{"compound": "SrTa2O6(101) (Pnma) covered by CuAl2(101) (I4/mcm)", "method": "r2SCAN+rVV10 with HSE06 band edges", "remark": "this method failed a lab check: a barrier's change between two metals on one substrate", "barrier height ΦBn [eV]": 0.62, "barrier height ΦBp [eV]": 4.18}
{"compound": "Ir2Si on Si(001), with interfacial Sb", "method": "r2SCAN with HSE06 band edges", "remark": "this method failed its lab check", "barrier height ΦBn [eV]": 0.58, "barrier height ΦBp [eV]": 0.54}
{"compound": "Pm-3m Fe4N(100) on Cmc21 Bi2GeO5(100)", "method": "r2SCAN+rVV10 with HSE06 band edges", "remark": "this method failed a lab check: a barrier's change between two metals on one substrate", "barrier height ΦBp [eV]": 2.33}
{"compound": "Ru2B3 on SiGe(001)", "method": "r2SCAN meta-GGA", "energy per unit interface area [J/m2]": 1.20}
{"compound": "GaSb0.6875P0.3125–AlSb0.5625P0.4375 heterointerface, strained to InP (001)", "method": "HSE06 with spin–orbit coupling", "VBO (GaSb0.6875P0.3125 − AlSb0.5625P0.4375) [eV]": 0.562, "calculated band gap of AlSb0.5625P0.4375 [eV]": 1.367}
{"compound": "KSb0.75Ta0.25O3–LaSc0.75Al0.25O3 heterointerface, strained to LaSc0.75Al0.25O3 (001)", "method": "a dielectric-dependent hybrid with spin–orbit coupling", "remark": "this method failed a lab check: barrier for electrons", "CBO (LaSc0.75Al0.25O3 − KSb0.75Ta0.25O3) [eV]": 3.965}
{"compound": "YF3(010) (Pnma)/RuAl(100) (Pm-3m) interface", "method": "r2SCAN+rVV10", "remark": "this method missed its lab check", "bulk static εr of the film material along the surface normal": 8.93, "bulk electronic dielectric constant of the film material normal to the interface": 2.59}
{"compound": "interstitial nickel at a rough SiO2/Si(001) interface", "system": "1.69×10¹⁴ atoms/cm²", "method": "r2SCAN meta-GGA", "remark": "an idealized interface; this method failed its lab check", "interface segregation energy E_seg with respect to bulk Si [eV]": -0.15, "dopant-induced potential step at the SiO2/Si interface (positive when SiO2 bands rise relative to Si) [eV]": 0.01}
{"compound": "HfSi2 on Si(110), with interfacial P", "method": "r2SCAN meta-GGA", "energy per unit interface area [J/m2]": 0.98}
{"compound": "InGaP2 covered by B0.5Ga0.5O1.29N0.14", "method": "r2SCAN meta-GGA", "remark": "a learned potential made the glass; this method failed its lab check", "dielectric film density [g/cm3]": 3.235, "optical dielectric constant of the insulator": 2.683}
{"compound": "LaSc0.5Al0.5O3–Ag0.5K0.5TaO3 heterointerface, strained to SrTiO3 (001)", "method": "a dielectric-dependent hybrid with spin–orbit coupling", "VBO (LaSc0.5Al0.5O3 − Ag0.5K0.5TaO3) [eV]": -0.384, "calculated band gap of LaSc0.5Al0.5O3 [eV]": 6.456, "calculated band gap of Ag0.5K0.5TaO3 [eV]": 3.496}
{"compound": "ScFe2 on ZnO(10-10)", "method": "r2SCAN with HSE06 band edges", "remark": "this method failed its lab check", "barrier height ΦBn [eV]": -0.55, "barrier height ΦBp [eV]": 3.05}